Computed values

Within r²SCAN+rVV10, the (102) surface of Zn2AgBO4 (#121) is found to have an ionization potential of 5.86 eV.
The (110) surface of TiVN2 (P4/mmm) was studied in the study of adsorption in HSE06 (starting from r²SCAN's structures), where its E_ads(H) from HSE06 equals 0.42 eV, its HSE06 adsorption energy of OH equals -0.585 eV and its HSE06-calculated ΔE_H* − ΔE_OH* equals 1.00 eV.
Within PBEsol, Cu2CdGeTe4 (I-42m) is found to have a bulk elastic modulus of 54 GPa.
Co at infinite dilution in Ru3Mo (#194) was studied in r2SCAN, where its dissolution energy of cobalt equals 0.33 eV, its enthalpy of solution of Co at saturation equals 0.33 eV and its volume change per Co solute atom equals -2.7 Å³.
Within r2SCAN, the (001) surface of VNiNa2F7 (#74) is found to have a surface energy per unit area of 0.72 J m⁻².
ZnNaKAs2O7 (#14) was studied in HSE06, where its calculated minimum vertical gap between the valence and conduction bands equals 5.22 eV.
Zr3Ca4O10 (#61) was studied in the study of doping limits (r²SCAN, against HSE06's band edges), where its p-type doping limit above the VBM equals 2.05 eV.
Ti2Ni-type PdMg2 was studied in r2SCAN, where its ρ_calc equals 4.74 g cm⁻³, its decomposition energy (negative if stable) equals -5 meV/atom, its cohesive energy equals 3.04 eV per atom and its DOS at the Fermi level equals 0.36 per eV per atom.
Within r²SCAN0, TaHf15O32 (#1) is found to have a ρ_calc of 10.24 g cm⁻³ and a decomposition energy (negative if stable) of 9 meV/atom.
garnet-type Zn3Ca3Te2O12 was studied in r²SCAN+rVV10, where its ρ_calc equals 5.16 g cm⁻³, its decomposition energy (negative if stable) equals -57 meV/atom and its cohesive energy equals 4.71 eV per atom.
Ni4Mg2C (#141) was studied in r2SCAN, where its modulus of rigidity equals 70 GPa and its modulus of elasticity equals 181 GPa.
Within r2SCAN, Ir2Mg4B3 (#12) is found to have a total magnetic moment per atom of 0.00 Bohr magnetons per atom.
Ca7Bi3O2 (Cmmm) was studied in r²SCAN+rVV10, where its barrier height for layer gliding equals 29.73 meV Å⁻² and its energy barrier for interlayer sliding at the more resistant gap if two exist equals 29.73 meV Å⁻².
CuAu-type GaInAs2 was studied in HSEsol, where its volume equals 24.9 Å³/atom.
Zn16SnGe8Si7N32 (P1) was studied in r²SCANh, where its formation energy per atom equals -0.60 eV per atom.
Within r2SCAN, LaPdP (P63/mmc) is found to have a formation energy per atom of -1.44 eV per atom.
Within r²SCAN+rVV10, the (001) surface of Cu2CdGeSe3S (Cm) is found to have a surface energy per unit area of 0.46 J m⁻².
Interstitial Ni (Ni_i) in Mo2MgO7 (#14) was studied in r2SCAN, where its Ni–host binding energy for a single guest atom equals -1.69 eV, its ΔV on adding one Ni atom equals -1.8 Å³ and its net spin moment change of the simulation cell after inserting one nickel atom equals 0.00 μB.
Within RPBE, PbAu (#194) is found to have an adsorption energy of atomic oxygen at the GGA-RPBE level of 1.16 eV, an OH adsorption energy (RPBE) of 0.42 eV and an energy of adsorption of O minus that of OH using the Hammer–Hansen–Nørskov revised PBE (RPBE) functional of 0.74 eV.
Within r²SCAN+rVV10, the (10-1) surface of CaAs2P (#2) is found to have a surface energy per unit area of 0.74 J m⁻².
Within r²SCAN+rVV10, the (011) surface of SnMgAg2S4 (#7) is found to have a surface energy per unit area of 0.46 J m⁻².
cubic Laves phase Fe2Hf was studied in r2SCAN, where its volume equals 14.5 Å³/atom.
AgYBa2O4 (#123) was studied in HSE06, where its calculated minimum vertical gap between the valence and conduction bands equals 3.25 eV.
Within r2SCAN, In31AgS32 (#8) is found to have a formation energy per atom of -0.66 eV per atom.